Simulation summary

## orthorhombic PdSn<sub>4</sub> (space group Ccce, no. 68)
r2SCAN+rVV10 results
remark: doubtful
density of states within about 0.2 eV of the Fermi energy: 0.317 states/eV per atom

## CoTi2P2Cl2 (space group Cm)
vdW-DF-cx+U results
density of states within about 0.2 eV of the Fermi energy: 0.717 states/eV per atom

## tetragonal LaNiSi (space group I4<sub>1</sub>md, no. 109), ε<sub>biax</sub> = -2% in the (001) plane
DFT (LDA) results
density of states within about 0.2 eV of the Fermi energy: 0.734 states/eV per atom
strain-induced change in total energy: 7.811 meV/atom
avg. in-plane stress (+ = tension): -3.222 GPa

## orthorhombic AgCu<sub>2</sub>Al<sub>3</sub> (space group Fmm2, no. 42), (001) biaxial strain, ε<sub>∥</sub> = +1.6%, ε<sub>⊥</sub> = 0
DFT (PBEsol) results
density of states within about 0.2 eV of the Fermi energy: 0.311 states/eV per atom
strain-induced change in total energy: 5.487 meV/atom
avg. in-plane stress (+ = tension): 3.713 GPa

## RuPt (space group P-6m2), +3% biaxial strain in the (11-20) plane
DFT (LDA) results
density of states within about 0.2 eV of the Fermi energy: 1.525 states/eV per atom
average Fermi velocity: 3.414 10⁵ m/s

## cubic TiPtAl<sub>2</sub> (space group Fm-3m, no. 225)
WC results
density of states within about 0.2 eV of the Fermi energy: 0.695 states/eV per atom
average Fermi velocity: 2.845 10⁵ m/s
spin polarization around the Fermi energy: 63.52 %
highest spin magnetic moment among all atomic sites: 1.434 Bohr magnetons

## LaAu (space group Cmcm), at 0.5 GPa
DFT (PBEsol) results
density of states within about 0.2 eV of the Fermi energy: 0.720 states/eV per atom
average Fermi velocity: 4.431 10⁵ m/s

## tetragonal Co<sub>2</sub>Cu (space group I4/mmm, no. 139)
r2SCAN+rVV10 results
density of states within about 0.2 eV of the Fermi energy: 0.752 states/eV per atom
average Fermi velocity: 4.284 10⁵ m/s
spin polarization around the Fermi energy: -61.71 %
highest spin magnetic moment among all atomic sites: 1.892 Bohr magnetons

## cubic Ni<sub>4</sub>InBi (space group F-43m, no. 216)
WC results
density of states within about 0.2 eV of the Fermi energy: 0.667 states/eV per atom
highest spin magnetic moment among all atomic sites: 0.000 Bohr magnetons

## cubic silver (space group Fm-3m, no. 225), +2% uniaxial deformation along [001], cell otherwise fixed
SCC-DFTB (tight binding) results
density of states within about 0.2 eV of the Fermi energy: 0.343 states/eV per atom
average Fermi velocity: 11.56 10⁵ m/s
strain-induced change in total energy: 2.601 meV/atom
uniaxial normal stress (compression negative): 2.186 GPa

## IrCo2 (space group P-3m1), -2.4% uniaxial strain along [0001]
DFT (PBEsol) results
remark: not the ground state
density of states within about 0.2 eV of the Fermi energy: 1.329 states/eV per atom
average Fermi velocity: 3.254 10⁵ m/s
spin polarization around the Fermi energy: -16.63 %
highest spin magnetic moment among all atomic sites: 1.565 Bohr magnetons
strain-induced change in total energy: 9.858 meV/atom
uniaxial normal stress (compression negative): -10.83 GPa

## orthorhombic Zr<sub>2</sub>Ti<sub>2</sub>CrN<sub>5</sub> (space group Immm, no. 71)
rSCAN results
density of states within about 0.2 eV of the Fermi energy: 0.341 states/eV per atom
spin polarization around the Fermi energy: 4.24 %
highest spin magnetic moment among all atomic sites: 2.862 Bohr magnetons

## tetragonal BaIn<sub>4</sub>Si<sub>3</sub> (space group P4/mmm, no. 123), under uniaxial strain of +1.6% in the [100] direction
revPBE results
density of states within about 0.2 eV of the Fermi energy: 0.470 states/eV per atom
strain-induced change in total energy: 0.326 meV/atom
uniaxial normal stress (compression negative): 0.161 GPa

## orthorhombic TiNbGa<sub>2</sub> (space group Pmmm, no. 47), ε<sub>biax</sub> = -1.5% in the (001) plane
revPBE results
density of states within about 0.2 eV of the Fermi energy: 0.464 states/eV per atom
average Fermi velocity: 4.951 10⁵ m/s

## orthorhombic FeRuP (space group Amm2, no. 38)
RPBE results
density of states within about 0.2 eV of the Fermi energy: 0.848 states/eV per atom
spin polarization around the Fermi energy: -12.03 %
highest spin magnetic moment among all atomic sites: 2.627 Bohr magnetons

## rhombohedral PdAuAgBi (space group R-3m, no. 166)
DFT (PBE) results
density of states within about 0.2 eV of the Fermi energy: 0.316 states/eV per atom

## tetragonal TiIr<sub>2</sub>Al (space group P4/mmm, no. 123)
DFT (r2SCAN) results
density of states within about 0.2 eV of the Fermi energy: 0.350 states/eV per atom
average Fermi velocity: 5.486 10⁵ m/s
G<sub>H</sub>: 120.0 GPa
Young's modulus (Voigt–Reuss–Hill average): 309.8 GPa
elastic stiffness coefficient c<sub>11</sub>: 384.3 GPa
elastic stiffness coefficient c<sub>12</sub>: 192.8 GPa

## orthorhombic W<sub>3</sub>Mo<sub>3</sub>B<sub>2</sub>P<sub>2</sub> (space group Amm2, no. 38), ε<sub>biax</sub> = -2% in the (001) plane
SCAN results
density of states within about 0.2 eV of the Fermi energy: 0.498 states/eV per atom

## trigonal VSnSe<sub>4</sub> (space group P3m1, no. 156), using the VSnS<sub>4</sub> cell parameters
PBE+D3(BJ) results
density of states within about 0.2 eV of the Fermi energy: 0.359 states/eV per atom
spin polarization around the Fermi energy: 36.15 %
highest spin magnetic moment among all atomic sites: 1.070 Bohr magnetons

## trigonal InBP<sub>2</sub> (space group P3m1, no. 156)
DFT (LDA) results
density of states within about 0.2 eV of the Fermi energy: 0.141 states/eV per atom

## Ta2F (space group Fmmm)
DFT (PBE) results
density of states within about 0.2 eV of the Fermi energy: 0.596 states/eV per atom
average Fermi velocity: 5.065 10⁵ m/s

## cubic Pb<sub>2</sub>AuTaO<sub>6</sub> (space group Fm-3m, no. 225)
DFT (r2SCAN) results
density of states within about 0.2 eV of the Fermi energy: 0.259 states/eV per atom

## trigonal Sn<sub>2</sub>CdSeTe<sub>2</sub> (space group P3m1, no. 156)
AM05 results
remark: doubtful
density of states within about 0.2 eV of the Fermi energy: 0.069 states/eV per atom

## hexagonal TaSiC<sub>2</sub> (space group P6<sub>3</sub>mc, no. 186), using the TiSiC<sub>2</sub> cell parameters
DFT (PBEsol) results
density of states within about 0.2 eV of the Fermi energy: 0.310 states/eV per atom

## C49 hafnium disilicide
WC results
density of states within about 0.2 eV of the Fermi energy: 0.233 states/eV per atom

## cubic Ag<sub>3</sub>Au (space group Pm-3m, no. 221), using the Ag<sub>3</sub>In cell parameters
DFT (r2SCAN) results
density of states within about 0.2 eV of the Fermi energy: 0.277 states/eV per atom

## rhombohedral RuMoN<sub>2</sub> (space group R-3m, no. 166)
DFT (r2SCAN) results
density of states within about 0.2 eV of the Fermi energy: 0.696 states/eV per atom
average Fermi velocity: 4.610 10⁵ m/s

## monoclinic Ti<sub>2</sub>SSe<sub>2</sub>Te (space group Cm, no. 8)
PBE+D3(BJ) results
density of states within about 0.2 eV of the Fermi energy: 0.319 states/eV per atom

## hexagonal tungsten mononitride (space group P6<sub>3</sub>/mmc, no. 194)
DFT (r2SCAN) results
density of states within about 0.2 eV of the Fermi energy: 0.389 states/eV per atom
average Fermi velocity: 8.295 10⁵ m/s

## rhombohedral TiHf<sub>3</sub>C<sub>3</sub>N (space group R3m, no. 160), ε<sub>biax</sub> = +1% in the (0001) plane
DFT (LDA) results
density of states within about 0.2 eV of the Fermi energy: 0.194 states/eV per atom

## monoclinic LaYCo<sub>4</sub>P<sub>4</sub> (space group C2/m, no. 12), ε<sub>biax</sub> = +1% in the (001) plane
DFT (PBE) results
density of states within about 0.2 eV of the Fermi energy: 0.454 states/eV per atom
spin polarization around the Fermi energy: 4.05 %
highest spin magnetic moment among all atomic sites: 0.765 Bohr magnetons
strain-induced change in total energy: 2.275 meV/atom
avg. in-plane stress (+ = tension): 2.595 GPa

## tetragonal ScIrSi<sub>3</sub> (space group I4mm, no. 107)
DFT (PBEsol) results
density of states within about 0.2 eV of the Fermi energy: 0.322 states/eV per atom